We ran r2SCAN+rVV10 on the reaction P (adatom) + Sb (top layer) → P (top layer) + Sb (adatom) (an adatom's exchange into the top layer) on clean GaSb(110) surface (surface supercell of 1.58 nm²) (remark: not checked against measurements) and found that its reaction energy is -0.19 eV.
We ran PBE0-D3(BJ) on r2SCAN+rVV10 geometries on the reaction Si-H + HF → Si-F + H2 of one molecule with one Si-H bond in amorphous silicon nitride with 20 at.% incorporated H (SiN:H, simulated as Si$_{44}$N$_{62}$H$_{26}$) (evaluated at one typical 1.47 Å bond, with the attacked Si centre forming one Si–H bond (1.47 Å) and three Si–N bonds (1.72, 1.75, 1.85 Å), and the displaced H linked to 1 Si) (remark: not checked against measurements; the glass is a bond-switching model; other bonds change too) and found that its energy of the molecule beside the bond before it reacts (relative to the free gas and the empty glass) is -0.10 eV.
We ran DFT (r2SCAN) on a V_O filled by two H in amorphous In-Zn-O, In:Zn = 2:1 (remark: a learned potential made the glass; not checked against measurements; the RPA puts such levels lower in energy) and found that its standard deviation over sites of the transition level (+2/0) is 0.10 eV and its standard deviation over sites of the transition level (+2/0, after any downhill hop at each charge) is 0.14 eV.
We ran r2SCAN+rVV10 on the reaction O-H* + HfCl4 → O-HfCl3* + HCl at a full inhibitor layer of 3-hexyne (bound by hexyne + H* → C6H11*; 2.5 per nm²), less one molecule per cell, on amorphous HfO$_2$ with 6.7 OH/nm² (supercell area of 1.19 nm²) (remark: not checked against measurements; one patch of a glass that a learned potential made) and found that its transition-state energy (relative to the separated reactants) is -1.30 eV, its activation barrier (from the adsorbed state) is 0.53 eV, its shift of the transition-state energy by the inhibitor (inhibited less uninhibited surface, each at its best site) is 0.35 eV, its reaction energy (from the separated reactants to the adsorbed products) is -1.80 eV and its reaction energy (from the separated reactants to the separated products) is -1.29 eV.
We ran rev-vdW-DF2 on decomposition of adsorbed CHCC(O)CHCCC to adsorbed CHCC(O)CHC and adsorbed C2 on the Ir(211) surface and found that its C-C distance in the transition state (breaking bond) is 2.03 Å, its magnitude of the transition state's imaginary frequency (rigid slab) is 466 cm-1, its net Bader charge on the adsorbate in the transition state is -1.21 e and its zero-point correction to the forward barrier is -0.10 eV.
When a (110)-cut slab of B1-MgO (Fm-3m) with 3 cationic layers and vacuum on both sides (clean slab) is calculated with r2SCAN+rVV10 (remark: not checked against measurements), the surface stress along the cell's 2.96 Å edge (positive if tensile) is -4.03 N/m, the surface stress perpendicular to the cell's 2.96 Å edge (positive if tensile) is 7.73 N/m and the magnitude of the shear surface stress along the cell's 2.96 Å edge is 0.00 N/m.
We ran hybrid DFT (HSE06) on NiSi$_2$ (nickel disilicide) (Fm-3m, #225) (remark: not checked against measurements) and found that its Fermi surface area summed over both spins is 22.0 Å⁻², its mean Fermi velocity is 9.29 ×10⁵ m/s and its density of states at the Fermi level is 0.231 states/(eV atom).
We ran r2SCAN+rVV10//rev-vdW-DF2 on the reaction (Cp)* → cyclo[CCHCHCHCH]* + H* on Si-terminated C54-TiSi2(111) (remark: not checked against measurements; the surface itself rearranges) and found that its reaction energy (each species adsorbed separately) is 0.10 eV.
We ran r2SCAN-D4//ωB97X-D3(BJ) on the reaction CoBr(CO)$_3$(g) + e⁻ → CoBr(CO)$_2$⁻(g) + CO(g) (remark: not checked against measurements; a ground state's spin is unsure) and found that its thermochemical threshold energy at 0 K is -0.99 eV.
When a surface F atom (bonded to Ga; accepting an H bond from N; level with the surface's top heavy atom; one of 6 alike) of GaN(10-10), with one F on each top Ga and one H on each top N is calculated with PBEsol ΔSCF on r2SCAN+rVV10 geometries (remark: its lab check passed, but had no case like this), the core-level F 1s binding energy (from the vacuum level, calibrated to one measured line) is 690.45 eV.
We ran B2GP-PLYP-D3(BJ)//ωB97X-D3(BJ) on gaseous TiMeF2 (name: difluoro(methyl)titanium) (remark: not checked against measurements) and found that its vertical ionization energy is 8.78 eV, its adiabatic ionization energy is 8.36 eV and its vertical electron affinity is 0.61 eV.
We ran RPBE on r2SCAN+rVV10 geometries on single Mg atom on freestanding 1T-TiS$_2$ monolayer with one S vacancy in the top S layer (remark: the same calculation in r2SCAN+rVV10 missed its lab check) and found that its energy relative to the free atom (at the transition state for passing through) is 0.19 eV and its energy relative to an adatom on the pristine sheet (at the transition state for passing through) is 2.31 eV.
When a random distribution of Al on the Sc sublattice of Al$_3$Sc (scandium trialuminide) (Pm-3m, #221) (c = 2.9/100 per lattice site, or 12% relative to Sc sites only, static ions, directional average) is calculated with LDA + Kubo-Greenwood on PBEsol geometries (remark: not checked against measurements), the residual resistivity is 31.3 μΩ cm and the residual resistivity per defect concentration is 11 μΩ cm per % of sites.
When the gas-phase reaction SbHMe2 → SbMe2 + H is calculated with a collision-limit estimate on ωB97M-V//PBE0-D3(BJ) (remark: not checked against measurements), the log10 of an upper bound on the high-pressure rate constant in s⁻¹ (200 °C) is -14.0, the log10 of an upper bound on the high-pressure rate constant in s⁻¹ (300 °C) is -8.7 and the log10 of an upper bound on the high-pressure rate constant in s⁻¹ (400 °C) is -5.0.
When Ge migration along the Σ5 (310)[001] symmetric tilt grain boundary in fcc Au is calculated with DFT (r2SCAN) (remark: this method missed its lab check; may depend on the cell's width), the segregation energy from its most stable site in bulk Au (negative if bound) is -0.64 eV.
When antipolar orthorhombic (Pbca) ZrO2 with Ca on 3.12% of the cation sites and compensating vacancies on 1.56% of the O sites (clamped to the polar phase's (111) plane at +2% biaxial strain, in its own lowest orientation, one quasi-random Zr31CaO63 cell) is calculated with r2SCAN+rVV10, the effective coordination number of Ca is 6.1, the mean bond length of Ca is 2.339 Å, the effective coordination number of Zr is 6.7, the mean bond length of Zr is 2.159 Å, the effective coordination number of O is 3.4 and the mean bond length of O is 2.160 Å.
We ran HSE06 on r2SCAN geometries on an O atom (bonded to 3 In and 1 Ga; 3.48 Å from the defect) at interstitial H (charge -1; as a hydroxyl; nearest metals Ga at 2.6 Å, In at 2.6 Å, In at 2.6 Å, In at 2.7 Å and In at 3.2 Å) in indium gallium oxide (amorphous, 1 In per 1 Ga) (remark: such values missed their lab check; a learned potential made the glass; it may ionize in a larger cell; metals trap two of the electrons, and in HSE06 such forms are almost never as stable as charge +1) and found that its quadrupole coupling C_Q of ¹⁷O is 3.06 MHz.
When yttrium at the germanium position in argutite (germanium dioxide) (charge -1, atom: Ge with 6 O at 1.82 to 1.94 Å, 2.9 Å from the defect) is calculated with HSE06 ΔSCF on r2SCAN geometries (remark: such values missed their lab check), the core-level Ge 2p binding-energy shift (relative to the perfect crystal) is -0.56 eV.
We ran DFT (r2SCAN) on an O atom (bonded to 3 Ga; 4.00 Å from the defect) at an O vacancy (charge +2; the missing O was bonded to 3 Ga and 1 Zn; nearest metals Ga at 2.1 Å, Ga at 2.3 Å, Ga at 2.8 Å, Zn at 2.9 Å and Ga at 3.1 Å) in gallium zinc oxide (amorphous, 5 Ga per 1 Zn) (remark: not checked against measurements; a learned potential made the glass; includes a lasting rearrangement of the glass; without the cell's charged background, about 0.2 eV higher per unit of positive charge; with the core hole its sign may differ) and found that its initial-state O 1s binding-energy shift (relative to its element's mean in the defect-free film) is 0.54 eV and its initial-state O 1s binding-energy shift (relative to the same atom without the defect) is 0.43 eV.
When CoSi$_2$ (cobalt disilicide) (Fm-3m, #225) (CaF2-type, under pure shear stress on (111) along [-1-12]) is calculated with DFT (r2SCAN) (remark: past the first instability in r2SCAN), the stiffness of the softest long-wavelength acoustic wave (at 14% shear strain) is 23.3 GPa, the stiffness of the softest long-wavelength acoustic wave (at 24.5% shear strain) is 39.7 GPa and the stiffness of the softest long-wavelength acoustic wave (at 38.5% shear strain) is -8.1 GPa.
When decomposition of adsorbed CF$_3$C(O)CC(CF$_3$)O to adsorbed CC(CF$_3$)O and adsorbed CF$_3$CO on the Rh(111) surface is calculated with rev-vdW-DF2 (remark: not checked against measurements), the reaction energy (each species adsorbed separately) is -0.26 eV.
When an O atom (bonded to 2 In and 1 Ga at 1.83 to 2.17 Å) in a-In–Ga–Zn–O with cation ratio In:Ga:Zn = 3:2:1 (defect-free, melt-quenched sample 1) is calculated with HSE06 on r2SCAN geometries (remark: such values missed their lab check; a learned potential made the glass), the quadrupole coupling C_Q of ¹⁷O is 5.25 MHz.
We ran ωB97X-D3(BJ) on gaseous SbOCl3⁺ (doublet, cation of: trichlorooxoantimony) and found that its Hirshfeld charge on the Sb atom is 0.80 e, its Hirshfeld charge on the O atom is -0.06 e, its Hirshfeld charge on each Cl atom is 0.09 e, its Hirshfeld spin population on the Sb atom is 0.04, its Hirshfeld spin population on the O atom is 0.95 and its Hirshfeld spin population on each Cl atom is 0.00.
When S substituting for Si at the coincidence interface of C54 TiSi2(001) with Ti-terminated TiN(111) (one solute in every 1.38 nm², 7:19 surface cells coincident, 4.2° twist, TiN lattice strained by -3.1% and -3.6%, axes ordered from a (shortest) to c (longest)) is calculated with DFT-PBEsol (remark: not checked against measurements; an idealized interface, with no sites tried inside the TiN; the host has moments that may be an artifact; the interface was relaxed in a higher electronic state), the segregation energy from a substitutional site in bulk TiSi2 (negative if bound) (most stable site) is -1.17 eV.